Crystal & Space group & Case & Functional & Result & expt. \\
\hline
CuAuRh$_{2}$Mg$_{4}$ & R$\bar{3}$m & In atom occupying a Mg lattice site ($\mathrm{In_{Mg}}$) (14-fold site), site fraction 1/16 & DFT (PBEsol) & density of states within about 0.4 eV of the Fermi energy 0.389 states/eV per atom & - \\
Bi$_{2}$Ba$_{2}$O$_{2}$Te$_{3}$ & C2/m & neutral Te vacancy ($\mathrm{V_{Te}}$) (6-fold site), simulation box of 27 atoms & rev-vdW-DF2 & computed maximum gap around the Fermi energy 0.816 eV; computed energy separation between the highest filled and lowest empty states 0.816 eV & - \\
SnNbTi$_{2}$(010) slab & Cmcm & film thickness 9.6 Å & r2SCAN meta-GGA & mean distance to the closest neighbouring atom 2.760 angstrom; geometric slab thickness excluding atomic radii 8.268 angstrom; shortest interatomic distance 2.714 angstrom & - \\
Ta2NbCN2 & Cm & Hf substituting for Ta (site 2 of 4), 1 in 12 & DFT (PBEsol) & substitution energy 0.26 eV & - \\
CuNb$_{2}$CS$_{2}$ & P3m1 & neutral S self-interstitial ($\mathrm{S_{i}}$), 24-atom cell, chemical potentials of the pure elements & DFT (PBEsol) & defect formation enthalpy ΔH$_{f}$ 2.74 eV & - \\
ZrCuGa & F-43m & - & DFT (PBEsol) & ΔH$_{f}$ -0.41 eV/atom & - \\
PdRhHf$_{4}$ & Cmmm & - & HISS & computed electronic band gap 0.00 eV & - \\
AlSb(001) slab & P4$_{2}$/mnm & film thickness 10.9 Å & DFT (PBEsol) & ionisation energy 4.84 eV & AlSb (phase not stated): ionisation energy = 5.22 eV (photothreshold) \\